First-principles data

With r2SCAN, we obtain for PbCo6Y12 [Im-3] (remark: metallic, and in good metals electrons carry most of the heat) a Pugh ratio (K/G) of 1.58, a longitudinal speed of sound of 4.16 km/s, a shear-wave speed cs of 2.44 km/s, a Debye-averaged speed of sound of 2.70 km/s, a θ_Debye of 278 K and a minimum lattice thermal conductivity κ_min of 0.60 W m⁻¹ K⁻¹.